Simulation summary

| Compound | Space group | Case | Functional | Remark | Surface energy [J/m²] |
|---|---|---|---|---|---|
| PdLa<sub>2</sub>As (110) | Cmcm | 8.1 Å thick | r2SCAN | - | 1.09 |
| TiIn<sub>2</sub>F<sub>6</sub> (010) | C2/m | 11.3 Å thick | PBEsol | - | 0.12 |
| Cd<sub>6</sub>Se<sub>5</sub>Te (10-10) | P31m | 19.6 Å thick | vdW-DF | doubtful: it includes the strain energy of another functional's geometry | 0.36 |
| Zn<sub>2</sub>MgSSe<sub>2</sub> (100) | I-4m2 | 6.0 Å thick | HSE06 | - | 0.45 |
| Zr<sub>5</sub>Mg<sub>4</sub> (100) | I4/mmm | 18.8 Å thick | PBEsol | - | 1.62 |
| Ta2Ni5 | Ibam | (110) surface, 11.0 Å film | LDA | doubtful: it includes the strain energy of another functional's geometry | 2.63 |
| MnZrGe<sub>2</sub> (100) | P4/nmm | 11.2 Å thick | r2SCAN | doubtful: the cells may be in different spin or electronic states, so their differences needn't come from the stated change | 1.68 |
| Cu<sub>2</sub>AuRh (110) | P4/mmm | 3.9 Å thick | PBEsol | - | 1.81 |
| CoLaBN (100) | P4/nmm | 12.9 Å thick | PBEsol | - | 1.98 |
| BiBaLi (100) | P4/nmm | 14.9 Å thick | PBEsol | - | 0.61 |
| NbWPd2Si2 | P21/m | (010) surface, 7.4 Å film | vdW-DF-cx | doubtful: it includes the strain energy of another functional's geometry | 2.67 |
| BaMn2Ge2 | I4/mmm | (101) surface, 3.8 Å film | PBEsol | - | 1.24 |
| Mg2Cd3Te5 | Imm2 | (100) surface, 4.6 Å film | HISS | doubtful: it includes the strain energy of another functional's geometry | 0.26 |
| Co<sub>3</sub>Si (100) | I4/mmm | 5.3 Å thick | PET-OMat-S (machine-learned potential) | - | 2.37 |
| CuHg2InSe4 | Cm | (010) surface, 6.3 Å film | MACE-MPA-0 (machine-learned potential) | - | 0.20 |
| Ga<sub>2</sub>V<sub>3</sub>TaC<sub>2</sub> (11-20) | P3m1 | 4.4 Å thick | PBEsol | - | 2.81 |
| Al<sub>2</sub>In<sub>3</sub>P<sub>3</sub>Sb<sub>2</sub> (010) | Cm | 4.2 Å thick | PET-MAD-S 1.6 (machine-learned potential) | - | 0.51 |
| CrP | I41md | (100) surface, 10.5 Å film | WC | doubtful: it includes the strain energy of another functional's geometry | 2.57 |
| InTl<sub>4</sub>I<sub>5</sub> (010) | Immm | 13.7 Å thick | PET-OMAD-S (machine-learned potential) | - | 0.07 |
| Bi<sub>3</sub>NaO<sub>4</sub>Br<sub>2</sub> (110) | Amm2 | 7.8 Å thick | r2SCAN+D4 | doubtful: it includes the strain energy of another functional's geometry | 0.70 |
| Tl<sub>2</sub>SeBr<sub>6</sub> (101) | I4/m | 17.7 Å thick | r2SCAN+rVV10 | doubtful: it includes the strain energy of another functional's geometry | 0.14 |
| SrZn2Al5 | Immm | (100) surface, 10.4 Å film | r2SCAN | - | 0.77 |
| FeTi<sub>2</sub> (110) | I4/mmm | 6.3 Å thick | PBEsol | - | 2.17 |
| Al<sub>3</sub>PtTaTi (010) | Amm2 | 11.6 Å thick | r2SCAN | - | 2.01 |